formula & system & functional & remark & standard Gibbs free energy change at 25 °C [kJ/mol] \\
\hline
the aqueous conversion of [Ta(HPO4)(OH)3(H2O)2] (octahedral, singlet, ligand bound by 1 phosphoryl O, protonated at phosphoryl O) to [Ta(H2PO4)(OH)4(H2O)] (octahedral, singlet, ligand bound by 1 phosphoryl O, protonated at phosphoryl O ×2) & balanced by liquid water; ligand, in any protonation state: phosphate & ωB97M-V/SMD//B3LYP-D4 with 12 explicit outer waters and a learned potential's vibrations & not checked against measurements; unsure by about 10 kJ/mol & 16.0 \\
aqueous conversion of [Sb(OH)2(H2O)2]⁺ (seesaw, singlet) to [Sb(OH)2(H2O)]⁺ (trigonal pyramidal, singlet) & balanced with H2O(l) & r2SCAN-D4/SMD//B3LYP-D4 with no outer waters & not checked against measurements & 16.0 \\
aqueous conversion of [Zr(O2)2(H2O)4] (distorted dodecahedral, singlet, ligand bound by 4 O) to [Zr(HO2)(O2)(OH)(H2O)3] (dodecahedral, singlet, ligand bound by 3 O and 1 OH, protonated at coordinated O) & balanced by liquid water; ligand, in any protonation state: peroxide & r2SCAN-D4/SMD//B3LYP-D4 with no outer waters & not checked against measurements & 3.4 \\
the aqueous conversion of [WO2Cl(OH)(H2O)2] (distorted octahedral, singlet) to [WO2Cl(OH)(H2O)] (trigonal bipyramidal, singlet) & balanced by liquid water & PBE0-D3(BJ)/SMD//B3LYP-D4 with no outer waters & not checked against measurements & 13.7 \\
aqueous conversion of [Sn(C2O4)(H2O)2] (distorted seesaw, singlet, ligand bound by 2 carboxyl O) to [Sn(C2O4)(H2O)] (trigonal pyramidal, singlet, ligand bound by 2 carboxyl O) & balanced by liquid water; ligand, in any protonation state: oxalate & LC-ωPBE-D3(BJ)/SMD//B3LYP-D4 with no outer waters & not checked against measurements & 1.6 \\
aqueous conversion of [Ru(C3H3O4)(H2O)4]²⁺ (octahedral, doublet, ligand bound by 2 carboxyl O, protonated at carboxyl O) to [Ru(C3H3O4)(H2O)5]²⁺ (octahedral, doublet, ligand bound by 1 carboxyl O, protonated at carboxyl O) & balanced by liquid water; ligand, in any protonation state: malonate & LC-ωPBE-D3(BJ)/SMD//B3LYP-D4 with no outer waters & not checked against measurements & 5.1 \\
aqueous conversion of [FeF3(H2O)3]⁻ (octahedral, quintet) to [FeF3(H2O)2]⁻ (trigonal bipyramidal, quintet) & balanced with H2O(l) & ωB97M-V/SMD//B3LYP-D4 with 12 explicit outer waters and a learned potential's vibrations & not checked against measurements; unsure by about 10 kJ/mol & 17.0 \\
aqueous conversion of [Mn(C6H4O2)(H2O)4] (octahedral, sextet, ligand bound by 2 phenolic O) to [Mn(C6H5O2)(OH)(H2O)2] (trigonal bipyramidal, sextet, ligand bound by 1 phenolic O and 1 phenolic OH, protonated at coordinated phenolic O) & balanced by liquid water; ligand, in any protonation state: catecholate & LC-ωPBE-D3(BJ)/SMD//B3LYP-D4 with no outer waters & not checked against measurements & 12.3 \\
aqueous conversion of [Co(HO2)(OH)(H2O)4] (octahedral, quartet, ligand bound by 1 O, protonated at O) to [Co(HO2)(OH)(H2O)3] (trigonal bipyramidal, quartet, ligand bound by 1 O, protonated at O) & balanced by liquid water; ligand, in any protonation state: peroxide & ωB97M-V/SMD//B3LYP-D4 with 12 explicit outer waters and a learned potential's vibrations & not checked against measurements; unsure by about 10 kJ/mol & 7.0 \\
aqueous conversion of [Sn(C2H3N3)(H2O)3]²⁺ (distorted seesaw, singlet, ligand bound by 1 ring N, protonated at ring N) to [Sn(C2H3N3)(H2O)2]²⁺ (trigonal pyramidal, singlet, ligand bound by 1 ring N, protonated at ring N) & balanced by liquid water; ligand, in any protonation state: 1,2,4-triazole & ωB97M-V/SMD//B3LYP-D4 with no outer waters & not checked against measurements & 13.1 \\
the aqueous conversion of [Ni(C4H4O5)(H2O)5] (octahedral, triplet, ligand bound by 1 carboxyl O, protonated at alcohol O) to [Ni(C4H4O5)(H2O)3] (octahedral, triplet, ligand bound by 1 alcohol OH and 2 carboxyl O, protonated at coordinated alcohol O) & balanced by liquid water; ligand, in any protonation state: L-malate & r2SCAN-D4/SMD//B3LYP-D4 with no outer waters & not checked against measurements & -7.5 \\
aqueous conversion of [TeO(C6H4O2)(OH)3]⁻ (octahedral, singlet, ligand bound by 2 phenolic O) to [TeO(C6H5O2)(OH)4]⁻ (octahedral, singlet, ligand bound by 1 phenolic O, protonated at phenolic O) & balanced by liquid water; ligand, in any protonation state: catecholate & PBE0-D3(BJ)/SMD//B3LYP-D4 with no outer waters & not checked against measurements & 24.6 \\
the aqueous conversion of [Si(C6H6O7)(OH)2(H2O)] (trigonal bipyramidal, singlet, ligand bound by 1 alcohol O and 1 carboxyl O, protonated at carboxyl O ×2) to [Si(C6H6O7)(OH)2] (tetrahedral, singlet, ligand bound by 1 alcohol O and 1 carboxyl O, protonated at carboxyl O ×2) & balanced by liquid water; ligand, in any protonation state: citrate & ωB97M-V/SMD//B3LYP-D4 with no outer waters & not checked against measurements & -19.8 \\
the aqueous conversion of [FeCl3(H2O)3] (distorted octahedral, sextet) to [FeCl3(H2O)] (tetrahedral, sextet) & balanced by liquid water & PBE0-D3(BJ)/SMD//B3LYP-D4 with no outer waters & not checked against measurements & 1.0 \\
aqueous conversion of [WO2(O2)(OH)]⁻ (roughly trigonal bipyramidal, singlet, ligand bound by 2 O) to [WO2(O2)(OH)(H2O)]⁻ (octahedral, singlet, ligand bound by 2 O) & balanced by liquid water; ligand, in any protonation state: peroxide & PBE0-D3(BJ)/SMD//B3LYP-D4 with no outer waters & not checked against measurements & 25.6 \\
aqueous conversion of [Mn(C3H2O4)(H2O)4] (octahedral, sextet, ligand bound by 2 carboxyl O) to [Mn(C3H2O4)(H2O)5] (octahedral, sextet, ligand bound by 1 carboxyl O) & balanced by liquid water; ligand, in any protonation state: malonate & ωB97M-V/SMD//B3LYP-D4 with 12 explicit outer waters and a learned potential's vibrations & not checked against measurements; unsure by about 10 kJ/mol & 9.0 \\
aqueous conversion of [Ti(C3H2O4)(OH)3(H2O)]⁻ (distorted octahedral, singlet, ligand bound by 2 carboxyl O) to [Ti(C3H2O4)(OH)3]⁻ (trigonal bipyramidal, singlet, ligand bound by 2 carboxyl O) & balanced by liquid water; ligand, in any protonation state: malonate & PBE0-D3(BJ)/SMD//B3LYP-D4 with no outer waters & not checked against measurements & -3.4 \\
aqueous conversion of [ZrCl(OH)(H2O)6]²⁺ (dodecahedral, singlet) to [ZrCl(OH)(H2O)5]²⁺ (pentagonal bipyramidal, singlet) & balanced with H2O(l) & LC-ωPBE-D3(BJ)/SMD//B3LYP-D4 with no outer waters & not checked against measurements & -9.7 \\
aqueous conversion of [Hg(C3H4N2)(OH)(H2O)]⁺ (T-shaped, singlet, ligand bound by 1 ring N, protonated at ring N) to [Hg(C3H4N2)(OH)]⁺ (linear, singlet, ligand bound by 1 ring N, protonated at ring N) & balanced by liquid water; ligand, in any protonation state: pyrazole & PBE0-D3(BJ)/SMD//B3LYP-D4 with no outer waters & not checked against measurements & -5.9 \\
aqueous conversion of [Ta(C4H5NO4)(OH)3] (octahedral, singlet, ligand bound by 1 amine N and 2 carboxyl O) to [Ta(C4H6NO4)(OH)4(H2O)] (octahedral, singlet, ligand bound by 1 carboxyl O, protonated at amine N) & balanced by liquid water; ligand, in any protonation state: L-aspartate & ωB97M-V/SMD//B3LYP-D4 with 12 explicit outer waters and a learned potential's vibrations & not checked against measurements; unsure by about 10 kJ/mol & 4.0 \\
aqueous conversion of [MoO3(H3SiO4)2(H2O)]²⁻ (octahedral, singlet, ligand bound by 2 O, protonated at O ×6) to [MoO3(H3SiO4)2]²⁻ (trigonal bipyramidal, singlet, ligand bound by 2 O, protonated at O ×6) & balanced by liquid water; ligand, in any protonation state: silicate & ωB97M-V/SMD//B3LYP-D4 with 12 explicit outer waters and a learned potential's vibrations & not checked against measurements; unsure by about 10 kJ/mol & 29.0 \\
aqueous conversion of [Ni(C3H4N2)(OH)(H2O)4]⁺ (octahedral, triplet, ligand bound by 1 ring N, protonated at ring N) to [Ni(C3H4N2)(OH)(H2O)3]⁺ (square pyramidal, triplet, ligand bound by 1 ring N, protonated at ring N) & balanced by liquid water; ligand, in any protonation state: imidazole & LC-ωPBE-D3(BJ)/SMD//B3LYP-D4 with no outer waters & not checked against measurements & -2.3 \\
aqueous conversion of [BiF(H2O)7]²⁺ (dodecahedral, singlet) to [BiF(H2O)6]²⁺ (pentagonal bipyramidal, singlet) & balanced with H2O(l) & LC-ωPBE-D3(BJ)/SMD//B3LYP-D4 with no outer waters & not checked against measurements & 4.8 \\
aqueous conversion of [Cu(NH2OH)2(H2O)]⁺ (T-shaped, singlet, ligand bound by 2 amine N, protonated at O on N ×2) to [Cu(NH2OH)2(H2O)2]⁺ (seesaw, singlet, ligand bound by 2 amine N, protonated at O on N ×2) & balanced by liquid water; ligand, in any protonation state: hydroxylamine & LC-ωPBE-D3(BJ)/SMD//B3LYP-D4 with no outer waters & not checked against measurements & 21.6 \\